First-principles data

formula	symmetry	functional	shortest Y–Ni bond length [Å]	shortest Y–Ga bond length [Å]
Y6NiGa2	P-62m	r2SCAN	2.79	3.18